Simulation summary

[GGA-PBEsol] Ga4Al3InP8 in #6: alloy formation enthalpy from the Pm parent compounds GaAlP2 and GaInP2 = 2.733 meV atom⁻¹